Simulation summary

1. CdAl4As2S4 in C222, orthorhombic: r²SCAN+rVV10 magnetic moment per atom 0.00 μ_B/atom